With r²SCAN+rVV10, we obtain for a free-standing (-101) slab of monoclinic (P21/c) Hf0.5Zr0.5O2 with 8 cation layers (alternating Hf/Zr layers, coverage of 1 HCl per 35 Å² surface cell on each side) (remark: not checked against measurements) a mean cation–anion bond length in cation layer 1 (numbered from the surface, average of the two faces) of 2.138 Å, a mean cation–anion bond length in cation layer 2 (numbered from the surface, average of the two faces) of 2.133 Å, a mean cation–anion bond length in cation layer 3 (numbered from the surface, average of the two faces) of 2.135 Å and a mean cation–anion bond length in cation layer 4 (numbered from the surface, average of the two faces) of 2.134 Å.
With r²SCAN+rVV10, we obtain for a vacuum-separated HfO2 (111) slab containing 2 cation planes and constructed from the non-centrosymmetric orthorhombic structure (space group Pca2_1) (polar axis along c, 1×2 cell, 1 O²⁻ moved from the negative to the positive face per 90 Å² cell, face polarity as cut) (remark: not checked against measurements; the film left that phase as it relaxed, and what it became depends on the search) an average bond distance in metal layer 1 counting from the positively polarised surface of 2.071 Å and an average bond distance in metal layer 2 counting from the positively polarised surface of 2.078 Å.